Simulation summary

[r²SCAN] amorphous form of InGaZnO4, O atom (bonded to 2 In, 1 Ga and 1 Zn; 2.76 Å from the defect) at an O vacancy holding two H (charge 0; as two H on metals; the missing O was bonded to 2 Ga and 1 Zn; nearest metals Ga at 1.9 Å, Zn at 2.1 Å, Ga at 2.5 Å, Ga at 3.1 Å and Zn at 3.4 Å) (remark: not checked against measurements; a learned potential made the glass; with the core hole its sign may differ): initial-state chemical shift of the O 1s binding energy from its mean in the defect-free film = -0.08 eV, O 1s BE shift (initial state only, same atom, defective minus pristine) = -0.09 eV